Simulation summary

At the G0W0@ωB97X-D3(BJ)//ωB97X-D3(BJ) level, gaseous NiCl2(thf) (name: dichloro(tetrahydrofuran)nickel) (remark: not checked against measurements) shows a binding energy of occupied level 37, counted from the highest, with levels of like energy grouped of 23.7 eV, a binding energy of occupied level 38, counted from the highest, with levels of like energy grouped of 23.8 eV, a binding energy of occupied level 39, counted from the highest, with levels of like energy grouped of 24.0 eV, a binding energy of occupied level 40, counted from the highest, with levels of like energy grouped of 24.6 eV, a binding energy of occupied level 41, counted from the highest, with levels of like energy grouped of 24.8 eV and a binding energy of occupied level 42, counted from the highest, with levels of like energy grouped of 26.0 eV.